Simulation summary

the gas-phase dissociative electron attachment e⁻ + Sn(iPr) → Sn⁻ + iPr
functional: ωB97M-V//ωB97X-D3(BJ)
remark: not checked against measurements
Eth (thermochemical, 0 K): 0.73 eV

Ru(0001), with a quarter layer of O in hcp hollows (2×2), O atom (bonded to C, and to 2 Ru of the surface; accepting an H bond from O) of intact adsorbed hexafluoroacetylacetone (enol), coverage 0.99 per nm²
functional: RPBE ΔSCF on r2SCAN+rVV10 geometries
remark: its lab check passed, but had no case like this
O 1s core-level binding energy relative to EF (calibrated against one experimental peak): 530.87 eV

one Al atom on free-standing monolayer 1H-WS2 with a vacancy of one W and three of its S neighbours (cut from the upper face)
functional: HSE06+rVV10 on r2SCAN+rVV10 geometries
remark: the same calculation in r2SCAN+rVV10 missed its lab check
depth of the deepest binding site below the free-atom energy (positive if bound): 4.62 eV
ETS − E_free atom for penetration through the sheet: -2.99 eV
energy at the most stable site relative to an adatom on the pristine sheet: -3.46 eV
ETS for penetration vs. adatom on the pristine sheet: -1.83 eV

gas-phase reaction [Cu(OMe)]2 → 2 Cu(OMe)
functional: ωB97M(2)//PBE0-D3(BJ)
remark: not checked against measurements
enthalpy of dissociation at 298 K: 215.7 kJ/mol

fluorite CaF2, interstitial Ti atom (Ti_i), chemical potentials referenced to the elemental phases
functional: HSE06
remark: a lower state may be missing; the guest may have taken a host atom's site; a hybrid suits this metal reservoir poorly; not checked against measurements
E_form at the VBM (q = +4): -16.76 eV
E_form at the VBM (q = +3): -13.89 eV

hydroxylated bixbyite In2O3(111), with 3.4 bridging OH per nm², O atom (in CH3O3S; bonded to S, and to In of the surface; one of 3 alike) of the adsorbed product of the step OH* + MeSO3H → O3SMe* + H2O, coverage 0.56 per nm²
functional: r2SCAN+rVV10
remark: the product may have lower forms
O–S bond length: 1.46 Å
O–In bond length to the surface: 2.33 Å
vertical position with respect to the top non-H surface atom prior to adsorption: 0.5 Å

In-Ga-Zn oxide (amorphous, 4:2:3 metal atomic ratio), In atom (with a share of the trapped electrons; neighbours O at 2.10, 2.15, 2.17 and 2.29 Å; nearest metal Zn at 3.18 Å; 3.62 Å from the defect) at interstitial H (charge -1; as a hydroxyl; nearest metals Zn at 2.3 Å, Zn at 2.5 Å, Zn at 2.7 Å, In at 2.7 Å and In at 2.8 Å)
functional: HSE06 on r2SCAN geometries
remark: such values missed their lab check, which had only other elements; a learned potential made the glass; it may ionize in a larger cell; metals trap two of the electrons, and in HSE06 such forms are almost never as stable as charge +1
C_Q (e²qQ/h) of ¹¹⁵In: 273 MHz
EFG asymmetry parameter η: 0.50

(001)-(2×1) surface of Si, clean away from the reaction site, reaction Al(CH3)2* → AlCH3* + CH3* (decomposition of an adsorbed fragment; the group's CH3 moves to a surface Si atom that is three or more bonds from its site, and its Al atom bonds to a surface Si atom that is two bonds from its site) at the two atoms of one dimer (Si-Al(CH3)2 and Si-CH3), cell cross-section 2.36 nm² parallel to the surface
functional: r2SCAN+rVV10
remark: this method missed its lab check on barriers; a state with two lone dangling bonds may have a lower, spin-polarized form; the surface rearranged as it relaxed
ΔE‡ (from the start of the path): 0.39 eV
reverse activation energy: 1.48 eV
overall activation energy, largest rise from any state to a later one: 0.39 eV

cubic Sc2O3 (space group Ia-3), interstitial Cl atom (Cl_i), chemical potentials referenced to the elemental phases
functional: r2SCAN with HSE06 band edges
remark: a lower state may be missing; not checked against measurements
midgap formation energy: 3.14 eV
most stable charge state with the Fermi level at midgap: -1 e

a-HfO2, one Kr atom
functional: transition-state theory on rev-vdW-DF2 on r2SCAN+rVV10 geometries
remark: not checked against measurements; a learned potential made the glass; uncertain by an order of magnitude or more; a real film may be far more permeable; in some cells the gas only turns or shifts at the saddle, or the barrier is only a lower bound for its path, or a lower path may be missing, or one of the path's saddles is unconfirmed, so the barrier may be too low
log10 of the permeability coefficient in mol/(m·s·Pa) at infinite dilution and 25 °C, median over 5 simulation cells: -123.0
log10 of the permeability coefficient in mol/(m·s·Pa) at infinite dilution and 200 °C, median over 5 simulation cells: -82.8
log10 of the permeability coefficient in mol/(m·s·Pa) at infinite dilution and 400 °C, median over 5 simulation cells: -62.5

zinc-blende Ge0.5Si0.5, Be dopant on a Ge site (Be_Ge)
functional: DD-RSH-CAM
nearest-neighbour Be–Si distance, charge state -1: 2.19 Å
Be dopant offset from the lattice site at q = -1: 0.05 Å

gas-phase reaction SiH3Cl + NH3 → SiH2Cl(NH2) + H2
functional: CCSD(T)//PBE0-D3(BJ)
remark: not checked against measurements; the barrier from the reactants' complex may be much higher
ΔH^‡ at 298 K for one step, referenced to isolated reactants: 147.5 kJ/mol